{"compound": "rock-salt CsCl", "space_group": "Fm-3m", "system": "(001) surface, 3.4 Å film", "method": "PBEsol", "specific surface energy [J/m²]": 0.1}
{"compound": "cubic tantalum carbide (TaC)", "space_group": "F-43m, #216", "system": "(110)-oriented surface, 5.1 Å slab", "method": "r2SCAN+SOC", "remark": "doubtful: it includes the strain energy of another functional's geometry", "specific surface energy [J/m²]": 2.3, "expt.": "TaC (phase not stated): mean surface energy = 1.29 J/m² (1373 K)"}
{"compound": "TaMo4", "space_group": "R-3m", "system": "(0001) surface, 9.1 Å film", "method": "PBEsol", "specific surface energy [J/m²]": 3.2}
{"compound": "orthorhombic cesium tetrabromoaluminate (CsAlBr4)", "space_group": "Pnma, #62", "system": "(001)-oriented surface, 15.4 Å slab", "method": "WC", "specific surface energy [J/m²]": 0.1}
{"compound": "HfZr", "space_group": "R-3m", "system": "(10-10) surface, 6.4 Å film", "method": "vdW-DF-cx", "remark": "doubtful: it includes the strain energy of another functional's geometry", "specific surface energy [J/m²]": 1.9}
{"compound": "orthorhombic Ti2CSi(100) surface", "space_group": "Imm2, #44", "system": "7.3 Å slab", "method": "PBEsol", "specific surface energy [J/m²]": 2.3}
{"compound": "tetragonal PbBe2LiGe(100) surface", "space_group": "P4/nmm, #129", "system": "5.9 Å slab", "method": "PET-MAD-S 1.6 (machine-learned potential)", "specific surface energy [J/m²]": 0.5}
{"compound": "monoclinic ZnCd3SSe3(010) surface", "space_group": "Cm, #8", "system": "8.3 Å slab", "method": "PET-OMat-S (machine-learned potential)", "specific surface energy [J/m²]": 0.2}
{"compound": "Ti3CN2", "space_group": "P-3m1", "system": "(10-10) surface, 7.8 Å film", "method": "PET-OMAD-S (machine-learned potential)", "specific surface energy [J/m²]": 3.5}
{"compound": "delafossite CuRhO2", "space_group": "R-3m", "system": "(10-10) surface, 5.3 Å film", "method": "SCAN", "remark": "doubtful: it includes the strain energy of another functional's geometry", "specific surface energy [J/m²]": 1.9}
{"compound": "orthorhombic ordered PdGe0.5Si0.5(100) surface", "space_group": "Pmn21, #31", "system": "3.5 Å slab", "method": "PBEsol", "specific surface energy [J/m²]": 1.4}
{"compound": "monoclinic ordered GaP0.5As0.5(100) surface", "space_group": "C2/m, #12", "system": "13.1 Å slab", "method": "PBE+D3", "remark": "doubtful: it includes the strain energy of another functional's geometry", "specific surface energy [J/m²]": 1.2}